Cu in #225, atomic Se_ads on the (111) face, Se adsorbed in the fcc site at the terrace center, coordinated to 3 terrace Cu atoms, on unreconstructed stepped (557) with 12.4 Å terraces and close-packed, square-microfacet A steps, one Se every 7.6 Å along the step direction by PBEsol => height above the unrelaxed terrace 1.76 Å, shortest Se-Cu distance 2.33 Å
Mo in Im-3m, adsorbed atomic H on the (110) surface, unreconstructed, with the step along [1-11], on the vicinal (5 4 -1) surface with terraces 11.5 Å wide, one H per 8.1 Å of step, with H in the terrace's middle, bonded to 3 Mo of the terrace by PBEsol => height above the unrelaxed terrace 1.01 Å, shortest H-Mo distance 1.93 Å
Ru in #194, Ag impurity on the (0001) surface, (011̄9) vicinal surface, no reconstruction, A/B step alternation, avg. terrace width 10.5 Å, B step (close-packed edge, triangular microfacet), 1 Ag per 8.1 Å of step length, Ag terrace adatom (fcc site) by PBEsol => height above the unrelaxed terrace 2.16 Å, shortest Ag-Ru distance 2.71 Å
Pt in Fm-3m, solute Cu on the (111) surface, unreconstructed, with the B step (close-packed, with a triangular microfacet), on the vicinal (332) surface with terraces 12.8 Å wide, one Cu per 8.3 Å of step, with Cu as an adatom on the terrace, in an hcp hollow by PBEsol => height above the unrelaxed terrace 1.88 Å, shortest Cu-Pt distance 2.47 Å